DFT results

| Crystal | Space group | Theory | net spin moment [Bohr magnetons per atom] | experimental value |
|---|---|---|---|---|
| TlCo2CrCl8 | R-3 | r2SCAN+U+rVV10 | 0.25 | - |
| SrFe(AsO4)2 | C2/m | r2SCAN+U | 0.00 | - |
| MnNi3 | Pmmm | DFT (r2SCAN) | 1.40 | MnNi3 (Cu3Au type, Pm-3m): saturation moment per atom 1.1 μB (0 K, ordered state) |
| Cs3U2O7 | Cmcm | r2SCAN+U | 0.08 | - |
| Ca3Ni2 | Cmmm | DFT (r2SCAN) | 0.00 | - |
| BaAuO2 | P6_3/mmc | DFT (r2SCAN) | 0.25 | - |
| La2RhIr3As4 | P-4m2 | DFT (r2SCAN) | 0.06 | - |
| BaSrNiO4 | I4mm | r2SCAN+U | 0.00 | - |
| Cs3Mg2PuBr9 | P-3m1 | r2SCAN+U | 0.40 | - |
| Co7Ir3 | C2/m | DFT (r2SCAN) | 1.64 | - |
| La3AlGe | C2/m | DFT (r2SCAN) | 0.20 | - |
| AgB2S4O16 | P-1 | DFT (r2SCAN) | 0.04 | - |
| MoNi2Pt9 | P4/mmm | DFT (r2SCAN) | 0.37 | - |
| Zr2CoPdCu2In2 | P-4m2 | DFT (r2SCAN) | 0.00 | - |
| CsKCo2Br8 | P-1 | r2SCAN+U+rVV10 | 0.00 | - |
| Ba2Pt3RhO12 | R-3m | DFT (r2SCAN) | 0.28 | - |